DFT results

Q: What does DFT (r2SCAN) give for an O atom (bonded to 1 In and 3 Zn; 3.57 Å from the defect) at interstitial H (charge -1; as a hydroxyl; nearest metals Zn at 2.4 Å, Zn at 2.5 Å, Zn at 2.6 Å, In at 2.6 Å and Ga at 2.8 Å) in a-InGaZnO$_4$ (remark: such values missed their lab check; a learned potential made the glass; it may ionize in a larger cell; metals trap two of the electrons, and in HSE06 such forms are almost never as stable as charge +1)?
A: The quadrupole coupling C_Q of ¹⁷O is 2.92 MHz and the field-gradient asymmetry η is 0.67.

Q: What does DFT (r2SCAN) give for an O atom (bonded to 4 In at 2.18 to 2.32 Å) in In-Ga-Zn oxide (amorphous, 3:1:2 metal atomic ratio) (defect-free, melt-quenched sample 2) (remark: such values missed their lab check; a learned potential made the glass)?
A: The quadrupole coupling C_Q of ¹⁷O is -2.31 MHz and the field-gradient asymmetry η is 0.74.